Simulation summary

oxygen vacancy in TiN(001)/m-HfO₂(010)/TiN(001) stack with 7.5 extra O atoms per nm², N = 9.4×10¹³ cm⁻², m-HfO₂ site coordinated to 4 Hf, 4.6 Å from the electrode's outermost plane at interface 1
functional: HSE06 hybrid DFT
remark: one site in one model; only metastable here; not checked against measurements
formation energy at the Fermi energy of the electrode, using the O₂ molecule as the chemical potential reference: 6.02 eV
electrode scavenging energy for this O, substituting an interior N that is pushed to or towards the interface, negative if favorable: 5.44 eV
reaction energy for O scavenging from this site by an existing N vacancy in the electrode (negative = exothermic): 1.27 eV
energy to move O from this site to the nearer interface (negative if favorable): 3.75 eV

Ti_Si in the Mo(110)/a-SiO₂/Mo(110) stack with 1.8 excess O per nm², 2.5 Å from the electrode's outermost atomic layer at interface 1, bonded to 4 O, 8.9×10¹³ cm⁻²
functional: DFT (PBEsol)
remark: one site in one model; includes another atom's leaving its site; includes a wider rearrangement of the stack; not checked against measurements
formation energy at the electrode's Fermi level (against hcp Ti and Si): -1.81 eV

O site occupied by N in a stack of amorphous SiO₂ between two Ru(0001) contacts with an extra 1.1 O per nm², N = 10.5×10¹³ cm⁻², 1.2 Å from the electrode's outermost plane at interface 1, site with 1 Ru and 1 Si bonds
functional: HSE06 hybrid DFT
remark: one site in one model; the defect moves or rebonds away from this site; run without spin; not checked against measurements
formation energy at the Fermi energy of the electrode, using N₂ and O₂ molecules as chemical potential references: 1.97 eV

O on N's site in a stack of monoclinic ZrO2(010) between TiN(001) electrodes, 4.2 Å inside the electrode from interface 1, at a site bonded to 6 Ti, 9.2×10¹³ per cm²
functional: r2SCAN meta-GGA
remark: one site in one model; not checked against measurements
formation energy at the Fermi energy of the electrode, using O₂ and N₂ molecules as chemical potential references: -1.81 eV